Computed values

formula & system & theory & remark & G$_{rel}$ of the 1st TS (forming S–Br bond, 25 °C, zero at separated reactants) [kJ mol⁻¹] & Gibbs energy of the fourth transition state relative to the separated reactants (Br-Br breaks, 25 °C) [kJ/mol] \\
\hline
reaction in which Br$_{2}$ in water oxidizes the germanium–sulfur bond of the GeS$_{2}$ model cluster GeH$_{2}$(OH)-SGeH$_{3}$ & 3 further explicit waters, etchant at 1 mol/L, multistep oxidation & ωB97M-V/SMD//B3LYP-D4 & this method missed its lab check; no saddle was found, so a constrained structure stands in for it; in ωB97M-V/SMD it lies below a neighboring minimum, so is no barrier from that side & 29.6 & -21.5 \\